Computed values

When Ti (P63/mmc) is measured, the mean surface energy is 1.7 J/m². Calculations on the face-centered cubic titanium(001) surface (6.1 Å thick film) with DFT (r2SCAN) yield a surface energy of 1.79 J m-2.
Experiment gives Pt (Fm-3m) a bulk modulus of 278.3 GPa (fcc). Calculations on Pt (platinum) with DFT-PBEsol yield a B0 of 290 GPa.
With optB88-vdW, we obtain for the Ge2NiTi(100) surface (Pmn21, orthorhombic) (3.9 Å thick film) a calculated band gap Eg of 0.00 eV.
With DFT-PBE, we obtain for neutral V_O (site 3 of 3) in IrO8Rh3 (C2/m, monoclinic) (24-site supercell) a mean outward NN displacement Δr around the defect of -0.024 Å and a max. displacement of host atoms of 0.053 Å.